Compound & Case & Method & Total spin-up minus spin-down population of the Ni atoms [electrons] & Total spin-up minus spin-down population of the O atoms [electrons] & Total spin-up minus spin-down population of the Ti atoms [electrons] \\
\hline
rutile O2Ti & Ni on the Ti site, -1 charge state, S = 1/2, approximate C2h symmetry & PBEsol on HSE06 geometries & 0.73 & 0.13 & 0.13 \\